According to r²SCAN, a periodically ordered alloy containing 1 Ti_Si per 16 Si lattice sites in elemental silicon in Fd-3m (neutral Si15Ti cell of symmetry F-43m, in shear on (111) along [11-2], other stresses relaxed) has a distance between the Si-Si neighbours that the load stretches most (at 17.5% shear strain) of 2.411 Å, a distance between the Si-Si neighbours that the load stretches most (at 19.2% shear strain) of 2.419 Å, a distance between the Si-Si neighbours that the load stretches most (at 20.1% shear strain) of 2.423 Å and a distance between the Si-Si neighbours that the load stretches most (at 20.6% shear strain) of 2.425 Å.